{"compound": "manganese iron cobalt silicide (Mn₃Fe₃Co₅Si₅)", "space_group": "No. 160", "method": "HSE06", "total magnetic moment per atom [μB/atom]": 1.3}